Simulation summary

HSE06 predicts that the vacancy–C complex (V(O)–C(O)) in monoclinic hafnium dioxide (charge +1, spin 1/2, on the O site with 4 Hf at a mean 2.20 Å and the O site with 3 Hf at a mean 2.08 Å, about C1 symmetry, nucleus: Hf with 5 O at 2.04 to 2.17 Å and 1 C at 2.16 Å, 2.16 Å from the atom with the most spin) (remark: this charge is never the stable one; the isotropic part lacks core polarization) has an A_iso(¹⁷⁷Hf) of 20.2 MHz and a ¹⁷⁷Hf anisotropic hyperfine parameter b (A∥ = a + 2b) of 4.31 MHz.